[optB88-vdW] orthorhombic Ru4IrCu3Al6 (Amm2) (remark: doubtful: it includes the strain energy of another functional's geometry): ΔH_f = -0.45 eV per atom
[LDA] orthorhombic NiCuAl (Imm2) (remark: doubtful: it includes the strain energy of another functional's geometry): ΔH_f = -0.35 eV per atom
[PBEsol] LaSc2BiO6 (R3): ΔH_f = -3.04 eV per atom
[rSCAN] orthorhombic SnSi2O6 (C222) (remark: doubtful: it includes the strain energy of another functional's geometry): ΔH_f = -2.50 eV per atom